Simulation summary

Within rVV10, In2SiS3 (space group P-1) is found to have a ΔEf of -0.62 eV per atom. The Zr_Ba defect (site 2 of 2) in barium copper phosphide (Ba3Cu4P4) (space group P-3m1) (1 in 9) was studied in r²SCAN+SOC (remark: doubtful: it includes the strain energy of another functional's geometry), where its energy of substitution equals 0.13 eV. The Cd_Pt defect in L12 Pt3Sn (1 in 24) was studied in r²SCAN, where its lattice parameter a equals 4.037 Å, its ⟨dNN⟩ (dopant site, 12-fold coordination) equals 2.874 Å and its ΔV/V (per-atom volumes) equals 0.903 %. Within PBEsol+SOC, bismuth iron aluminum oxide (Bi2FeAlO6) (space group R-3) (remark: not the ground state) is found to have a largest on-site spin moment of 3.961 Bohr magnetons and a largest orbital moment magnitude on any atom of 0.020 Bohr magnetons. The (010) surface of thallium zirconium selenide (Tl2ZrSe3) (space group P21/m) (6.0 Å film) was studied in HSE06, where its E_vac − E_CBM equals 3.57 eV. Within HSE06, the neutral Vac_F defect in BiSF (space group P63mc) (24-atom cell) (remark: doubtful: the moment doesn't fit the electron count, so bands are partly filled on this k-mesh) is found to have a calculated widest DOS gap near the Fermi level EF of 0.937 eV, a calculated HOMO-LUMO energy gap ΔEHL of 0.000 eV, a net spin magnetic moment per cell of 0.750 Bohr magnetons and a largest on-site spin moment of 0.116 Bohr magnetons. Within r²SCAN, the neutral Vac_C defect (site 1 of 2) in niobium titanium carbide (Nb2TiC3) (space group C2/m) (36-atom cell) is found to have a mean outward relaxation of the nearest neighbours around the defect of 0.110 Å and a max. displacement of host atoms of 0.126 Å. The neutral P_Sb defect (site 4 of 5) in In3Ga3PSb5 (space group Cm) (36-atom cell) was studied in r²SCAN, where its mean outward relaxation of the nearest neighbours around the defect equals -0.203 Å and its max. displacement of host atoms equals 0.225 Å. The (010) surface of Mg2Cd2S3Se (space group Cm) (6.2 Å film) was studied in sX-LDA, where its VBM depth below vacuum equals 6.64 eV. Within HSE06, Mg3ZnN (space group Pm-3m) is found to have a highest Γ-point phonon frequency of the simulation cell of 493.5 cm⁻¹, a Poisson's ratio (Hill) of 0.226, a speed of sound (longitudinal, polycrystalline) of 6.620 km s⁻¹, a shear sound speed (polycrystalline) of 3.940 km s⁻¹ and an elastic Debye temperature θD of 520.3 K. Mn2Fe2Co intermetallic (space group R3m) was studied in r²SCAN, where its bulk modulus B0 equals 309 GPa. Within PET-OMat-S (machine-learned potential), palladium arsenide (Pd4As) (space group P-421c) is found to have a bulk modulus B0 of 144 GPa. The (001) surface of copper tantalum oxide (CuTa2O6) (space group P-1) (5.9 Å film) was studied in PBEsol (remark: not the ground state), where its magnetic moment equals 0.11 μB/atom. Within PBEsol, the neutral Vac_Cu defect in Nb2CuZn3 intermetallic (space group P63/mmc) (36-atom cell) is found to have a D(E) averaged from about 0.4 eV below to about 0.4 eV above EF of 0.864 states/eV per atom. The Na_Sr defect (site 2 of 2) in strontium copper silicide (Sr2CuSi) (space group R3m) (1 in 26) was studied in HISS (remark: doubtful: the cell isn't fully relaxed), where its D(E) averaged from about 0.4 eV below to about 0.4 eV above EF equals 0.498 states/eV per atom. The (10-10) surface of iron boride (FeB2) (space group P63/mmc) (4.8 Å film) was studied in PBEsol+SOC, where its surface energy equals 2.70 J m-2.